perovskite (SrTiO3)_8 containing 1 Ti-site Mg and 2 Sr-site La, lowest arrangement found, stress-free, space group P1, pseudocubic axes a ≤ b ≤ c / r²SCAN+rVV10 (remark: not checked against measurements; functionals disagree on how polar it is; omits the quantum motion that keeps real SrTiO3 non-polar; includes local shifts around the defects) / mean polar displacement of Ti along a 0.023 Å / mean polar displacement of Ti along b 0.030 Å / mean polar displacement of Ti along c 0.036 Å
Ni2In3 intermetallic in P-3m1, #164, r2SCAN structure / r²SCAN + spin-orbit coupling / product ρλ of resistivity and mean free path (constant mean free path, along a) 12.9 ×10⁻¹⁶ Ω m² / product ρλ of resistivity and mean free path (constant mean free path, along c) 20.1 ×10⁻¹⁶ Ω m² / product ρλ of resistivity and mean free path (constant mean free path, from the conductivity's mean over directions) 14.7 ×10⁻¹⁶ Ω m²
amorphous indium gallium oxide with an atomic In:Ga ratio of 1:5, H atom (nearest O at 0.994 and 2.52 Å; its O has Ga at 1.86 Å (which has 5 O), In at 2.14 Å (5 O)) at interstitial H (charge 0; as a hydroxyl; nearest metals Ga at 2.1 Å, Ga at 2.4 Å, In at 2.7 Å, Ga at 2.7 Å and Ga at 3.3 Å) / LAK on r²SCAN geometries (remark: not checked against measurements; a learned potential made the glass; this form is never the stable one in HSE06) / isotropic ¹H hyperfine coupling -18.7 MHz / principal ¹H hyperfine value (smallest in size) 29.0 MHz / principal ¹H hyperfine value (middle in size) -39.3 MHz / principal ¹H hyperfine value (largest in size) -45.6 MHz
α-In2Se3/α-In2Se3 bilayer (top layer fourfold side down, bottom layer fourfold side up, stacking AcBbA BcCaB), under a vertical pressure of 8 GPa, sites lettered from the bottom, anions in capitals / HSE06 on r²SCAN+rVV10 geometries (remark: not checked against measurements; a layer's own planes slip at some shifts, so it may keep its form only by symmetry; the stacking is a saddle in r2SCAN+rVV10 once the layers' own planes may shear) / computed band gap 1.33 eV
gaseous RuOBr2, name: dibromooxoruthenium / ωB97X-D3(BJ) (remark: a ground state's spin is unsure) / harmonic wavenumber (mode 1 of 6 in ascending order) 75 cm-1 / harmonic wavenumber (mode 2 of 6 in ascending order) 134 cm-1 / harmonic wavenumber (mode 3 of 6 in ascending order) 184 cm-1 / harmonic wavenumber (mode 4 of 6 in ascending order) 285 cm-1 / harmonic wavenumber (mode 5 of 6 in ascending order) 333 cm-1 / harmonic wavenumber (mode 6 of 6 in ascending order) 1088 cm-1
the reaction SiHF3* → SiF3* + H* on Si-terminated tetragonal WSi2(112) / harmonic transition-state theory on rev-vdW-DF2 (remark: this method missed its lab check on barriers) / log10 of the forward rate constant in s⁻¹ (200 °C) 6.1 / log10 of the forward rate constant in s⁻¹ (300 °C) 7.1 / log10 of the forward rate constant in s⁻¹ (400 °C) 7.8 / log10 of the backward rate constant in s⁻¹ (300 °C, per site at unit coverages) -1.6 / log10 of the reaction probability per collision from the gas (300 °C) -6.3
Cu(111) (clean surface), reaction [C3H7Cl2Si]* + HfCp(NMe2)3 → NMe2* + [C3H7Cl2Si]Hf(C5H5)(NMe2)2* (HfCp(NMe2)3 = (cyclopentadienyl)tris(dimethylamido)hafnium) at a full inhibitor layer of trichloro(propyl)silane (bound by Si(nPr)Cl3 → SiC3H7Cl2* + Cl*; 2.0 per nm²), 1.48 nm² cell, gas at 10 Pa / transition-state theory on r²SCAN+rVV10 (remark: not checked against measurements; an unconfirmed saddle; with estimated vibrations) / log10 of the prefactor of the reaction from the adsorbed state in s⁻¹ (250 °C) 12.7 / log10 of the rate constant of the reaction from the adsorbed state in s⁻¹ (250 °C) -2.0
a Si dangling bond (backed by two Si and one O) near the interface of Al-doped HfO2/SiO2 on Si(001), 0.6 Å into the Si from interface 1, the upper (001) face of Si against SiO2 / r2SCAN (remark: one site in one model; the same calculation in HSE06 failed its lab check) / effective correlation energy U (charge 0) 0.89 eV